DFT results

DFT (PBE) predicts that AgKSe$_3$Zr (Cmcm, #63) has a calculated minimum direct band gap of 0.39 eV.
r2SCAN meta-GGA gives B$_2$Ru$_3$Sr (P6/mmm, #191) a maximum magnetic moment on an individual atom of 0.46 Bohr magnetons, a magnetic polarization J of 0.23 T, a magnitude of the spin polarization at the Fermi level of 48 % and an energy advantage of parallel spin alignment over the best alternative arrangement of 1 meV per magnetic atom.
r2SCAN+U gives CaLuCuFeO5 (Pmmm) a formation enthalpy of -2.25 eV atom⁻¹.
r2SCAN meta-GGA predicts that ordered Cs$_{0.5}$Na$_{0.5}$MnAs (P4mm, #99) has a V/N of 26.9 Å³/atom.
DFT (PBE) predicts that Nb3Au (Pm-3n) has a B$_0$ of 183 GPa.
r2SCAN meta-GGA gives PtU$_2$ (Pnma, #62) a total magnetic moment per atom of 0.00 μB per atom.
r2SCAN+rVV10 gives ordered Cs$_{1.5}$Rb$_{0.5}$O (R$\bar{3}$m, #166) a formation enthalpy of -1.16 eV atom⁻¹.
DFT (PBE) gives Gd$_6$S$_{11}$ (C2, #5) a calculated VBM–CBM gap of 0.62 eV.
r2SCAN+rVV10 predicts that S$_4$TaTi (C2/m, #12) has a V/N of 19.4 Å³/atom.
r2SCAN meta-GGA predicts that CaMnSb$_2$ (Pnma, #62) has a maximum magnetic moment on an individual atom of 4.11 Bohr magnetons, a magnetic polarization J of 0.00 T, a magnitude of the spin polarization at the Fermi level of 0.0 % and an energy advantage of parallel spin alignment over the best alternative arrangement of -304 meV per magnetic atom.
r2SCAN+rVV10 gives Mg2In2Se5 (P-3m1) a calculated VBM–CBM gap of 1.04 eV.
r2SCAN meta-GGA predicts that AlBr$_2$LiSe (C222$_1$, #20) (gap: HSE06, wavelength: 589, thickness: 500) has a calculated Kane energy E$_P$ of the lowest direct interband transition of 2.54 eV.